Calculated properties

rhombohedral VAg3S3Se (space group #160), lead substitutional on silver, 1-in-12 replacement by r2SCAN+rVV10 => total spin magnetic moment of the cell 1 Bohr magnetons, max. atomic spin moment m_s 0.933 Bohr magnetons
rhombohedral MgCN2 (space group #166), nickel substitutional on magnesium, 1-in-16 replacement by AM05 => total spin magnetic moment of the cell 1.998 Bohr magnetons, max. atomic spin moment m_s 1.406 Bohr magnetons
Mg3MoO6 (space group R3), Au substituting for Mg (site 2 of 3), 4.76% Au by MGGAC => total spin magnetic moment of the cell 0.999 Bohr magnetons, max. atomic spin moment m_s 0.527 Bohr magnetons
α-GaAgO2 (space group #166), selenium substitutional on silver, 1-in-7 replacement by r2SCAN+D3(BJ)-ATM (remark: doubtful: the smearing may have much effect on the result) => total spin magnetic moment of the cell 0.098 Bohr magnetons, max. atomic spin moment m_s 0.019 Bohr magnetons
trigonal Zn3CdBe4Te8 (space group #156), bismuth substitutional on zinc (site 2 of 3), with 16.7% bismuth by r²SCAN (remark: doubtful) => total spin magnetic moment of the cell 0.256 Bohr magnetons, max. atomic spin moment m_s 0.066 Bohr magnetons
triclinic FeLiO3 (space group #1), cobalt substitutional on iron (site 2 of 2), 1-in-6 replacement by PBEsol (remark: not the ground state; doubtful: the moment doesn't fit the electron count, so bands are partly filled on this k-mesh) => total spin magnetic moment of the cell 16.25 Bohr magnetons, max. atomic spin moment m_s 2.072 Bohr magnetons
tetragonal V2WO6 (space group #136), tantalum substitutional on vanadium, 1-in-8 replacement by HSE03 => total spin magnetic moment of the cell 16 Bohr magnetons, max. atomic spin moment m_s 1.835 Bohr magnetons
BaInTaO5 (space group C2/c), neutral In-on-Ta antisite, 32-atom cell by LAK => total spin magnetic moment of the cell 2 Bohr magnetons, max. atomic spin moment m_s 0.607 Bohr magnetons
CdPb2O2I2, nitrogen substitutional on oxygen in a sheet, 1-in-10 replacement by PBEsol => total spin magnetic moment of the cell 1 Bohr magnetons, max. atomic spin moment m_s 0.388 Bohr magnetons
trigonal SnPbMgSe3 (space group #156), gallium substitutional on tin, 1-in-4 replacement by mBJ (remark: doubtful: the moment doesn't fit the electron count, so bands are partly filled on this k-mesh) => total spin magnetic moment of the cell 0.889 Bohr magnetons, max. atomic spin moment m_s 0.235 Bohr magnetons
orthorhombic AuLi7N2 (space group #65), silicon substitutional on nitrogen, 1-in-12 replacement by optB86b-vdW (remark: doubtful: the moment doesn't fit the electron count, so bands are partly filled on this k-mesh) => total spin magnetic moment of the cell 0.625 Bohr magnetons, max. atomic spin moment m_s 0.043 Bohr magnetons
monoclinic CdAg2SiSSe3 (space group #8), antimony substitutional on cadmium, 1-in-4 replacement by TASK (remark: doubtful) => total spin magnetic moment of the cell 0.331 Bohr magnetons, max. atomic spin moment m_s 0.108 Bohr magnetons
hexagonal NiRh3Ru4 (space group #187), iron substitutional on rhodium (next to 6 Rh and 6 Ru), with 8.33% iron by PBEsol (remark: doubtful) => total spin magnetic moment of the cell 1.187 Bohr magnetons
orthorhombic SnHgRbCs (space group #38), neutral cesium vacancy, supercell size: 32 atoms by optB88-vdW (remark: doubtful: the moment doesn't fit the electron count, so bands are partly filled on this k-mesh) => total spin magnetic moment of the cell 0.719 Bohr magnetons, max. atomic spin moment m_s 0.121 Bohr magnetons
rhombohedral FeInB2O6 (space group #148), zinc substitutional on indium, 1-in-4 replacement by PBEsol (remark: not the ground state) => total spin magnetic moment of the cell 19 Bohr magnetons, max. atomic spin moment m_s 3.954 Bohr magnetons
Ruddlesden-Popper SnBa2O4 (space group #139), rhodium substitutional on tin, 1-in-5 replacement by EV93 => total spin magnetic moment of the cell 1 Bohr magnetons, max. atomic spin moment m_s 0.585 Bohr magnetons